According to r2SCAN+rVV10, AlAsO₄ (#155) has a density-of-states mass of the electrons of 0.65 mₑ, an electron mass in the lightest direction of 0.65 mₑ, an electron mass in the heaviest direction of 0.67 mₑ, an electrons' distance to the next band at their edge of 1.83 eV, a density-of-states mass of the holes of 19.99 mₑ and a hole mass in the lightest direction of 14.04 mₑ.
According to r2SCAN+rVV10, HfCl₂F₂ (#139) has a density-of-states mass of the electrons of 2.79 mₑ, an electron mass in the lightest direction of 0.78 mₑ, an electrons' distance to the next band at their edge of 0.79 eV, a density-of-states mass of the holes of 4.78 mₑ, a hole mass in the lightest direction of 1.29 mₑ and a hole mass in the heaviest direction of 2.97 mₑ.
At the r2SCAN+rVV10 level, GaSnO3Cl (R-3) shows a density-of-states mass of the electrons of 0.54 mₑ, an electron mass in the lightest direction of 0.36 mₑ, an electron mass in the heaviest direction of 1.45 mₑ, an electrons' distance to the next band at their edge of 2.78 eV, a density-of-states mass of the holes of 24.79 mₑ and a hole mass in the lightest direction of 9.94 mₑ.
According to r2SCAN+rVV10, Be2Al2SnO7 (R32) has a density-of-states mass of the electrons of 0.55 mₑ, an electron mass in the lightest direction of 0.55 mₑ, an electron mass in the heaviest direction of 0.61 mₑ, an electrons' distance to the next band at their edge of 3.48 eV, a density-of-states mass of the holes of 7.69 mₑ and a hole mass in the lightest direction of 1.41 mₑ.
At the r2SCAN meta-GGA level, In₂CaO₂Cl₄ (#12) shows a density-of-states mass of the electrons of 0.46 mₑ, an electron mass in the lightest direction of 0.38 mₑ, an electron mass in the heaviest direction of 0.57 mₑ, an electrons' distance to the next band at their edge of 1.88 eV, a density-of-states mass of the holes of 26.48 mₑ and a hole mass in the lightest direction of 8.59 mₑ.
According to r2SCAN+rVV10, AlPb₂SbO₆ (#225) has a density-of-states mass of the electrons of 0.37 mₑ, an electron mass in the lightest direction of 0.37 mₑ, an electron mass in the heaviest direction of 0.37 mₑ, an electrons' distance to the next band at their edge of 4.88 eV, a density-of-states mass of the holes of 2.11 mₑ and a hole mass in the lightest direction of 0.70 mₑ.
At the r2SCAN meta-GGA level, matlockite-type PbIF shows a density-of-states mass of the electrons of 0.39 mₑ, an electron mass in the lightest direction of 0.33 mₑ, an electron mass in the heaviest direction of 0.57 mₑ, an electrons' distance to the next band at their edge of 1.72 eV, a density-of-states mass of the holes of 0.79 mₑ and a hole mass in the lightest direction of 0.81 mₑ.
According to r2SCAN+rVV10, InOCl (#59) has a density-of-states mass of the electrons of 0.35 mₑ, an electron mass in the lightest direction of 0.30 mₑ, an electron mass in the heaviest direction of 0.43 mₑ, an electrons' distance to the next band at their edge of 2.74 eV, a density-of-states mass of the holes of 6.15 mₑ and a hole mass in the lightest direction of 0.74 mₑ.